| Compound | Symmetry | Functional | Formation energy [eV per atom] |
|---|---|---|---|
| CsRb3AuBr3 | Amm2 | BEEF-vdW | -1.60 |
| RuIr3 | Cmmm | vdW-DF-cx | -0.02 |
| Tl3VSe2S2 | Fmm2 | HSE06 hybrid DFT | -0.64 |
| Al2ScSn | P4/mmm | SOGGA | -0.41 |